Crystal & Space group & Method & Result \\
\hline
rhombohedral Mn3NiLa4O12 & No. 148 & r2SCAN+U & cell volume per atom 11.9 Å3/atom \\
orthorhombic InCoF7 & No. 62 & r2SCAN+U+rVV10 & E_f -2.18 eV atom⁻¹ \\